orthorhombic CrGaTe₃ (Pnma, no. 62) / r2SCAN+rVV10 / opposite-spin valence band edge below the VBM: 0.12 eV / spin splitting between the conduction band edges: 0.56 eV
triclinic AuCuRbBr₆ (P1, no. 1) / r2SCAN+U+rVV10 / opposite-spin valence band edge below the VBM: 0.12 eV / spin splitting between the conduction band edges: 0.39 eV